formula; space group; system; theory; result; observed
CuBr₂; -; two-dimensional (2D) nanosheet; r2SCAN meta-GGA; "electronic DOS in a window of about ±0.4 eV centered on the Fermi energy 0.207 states/eV per atom; spin polarisation in the vicinity of the Fermi level -12.02 %; largest atomic spin magnetic moment 0.497 μB"; -
Bi2Pd; I4/mmm; sheet, 2 layers; vdW-DF-cx; WF 3.76 eV; -
beta-GaSe; P6₃/mmc, hexagonal; two-dimensional (2D) nanosheet, thickness of 2 layers; HSE06@PBE; CBM depth below vacuum 3.62 eV; GaSe (phase not stated): electron affinity = 3.35 eV
(110)-oriented zinc blende MgTe surface; -; 20.7 Å thick; DFT-LDA; CBM depth below vacuum 3.75 eV; -
monoclinic NaOH; P21/m; Sr substituting for Na, 1 in 16; r2SCAN+D4; substitution energy E_sub -0.68 eV; -
(001)-oriented GaNbO₄ surface; C2/m, monoclinic; 18.9 Å thick; HSE06@PBE; E_vac − E_VBM 8.10 eV; -
ordered W₀.₅Mo₀.₅O₃; Pmc2₁, orthorhombic; -; r2SCAN+rVV10; calculated energy gap 1.63 eV; -
(110)-oriented B2 SrCd surface; -; 8.4 Å thick; r2SCAN meta-GGA; γ_surf 0.59 J/m²; -